## Ta substituting for Al at the Σ3 (112)[1-10] symmetric tilt grain boundary in CsCl-type NiAl, substituting for Al 3.6 Å from the boundary plane, one solute atom per 0.80 nm²
DFT-r2SCAN results
remark: not checked against measurements
segregation energy from a substitutional site in bulk NiAl (negative if bound): 0.00 eV

## monoclinic Al₇ScN₈ (space group No. 8), interstitial tungsten atom (Wᵢ), ordered alloy
DFT-HSE06 results
remark: a lower state may be missing; a further charge may be stable; this method missed its lab check
highest stable charge: 6 e
lowest stable charge: 0.00 e

## low-density amorphous InGaZnO₄ (5.53 g/cm³), O atom (of a hydroxyl; neighbours In at 2.20 Å (which has 4 O), In at 2.38 Å (6 O), In at 2.50 Å (5 O); H at 0.982 Å; 0.98 Å from the defect) at interstitial H (charge -1; as a hydroxyl; nearest metals Ga at 2.4 Å, In at 2.6 Å, In at 2.8 Å, Ga at 2.8 Å and In at 2.8 Å)
LAK ΔSCF on r2SCAN geometries results
remark: a learned potential made the glass; the structure isn't a minimum in HSE06; metals trap two of the electrons, and in HSE06 such forms are almost never as stable as charge +1; includes a lasting rearrangement of the glass; without the cell's charged background, about 0.2 eV higher per unit of positive charge
core-level O 1s binding-energy shift (relative to its element's mean in the defect-free film): 0.69 eV

## *SiHBr₂ → *SiHBr + *Br on Mo₃Si(110) (Si-terminated)
RPBE//rev-vdW-DF2 results
remark: the top lies below the separated reactants or products
activation barrier from the adsorbed reactant: -0.07 eV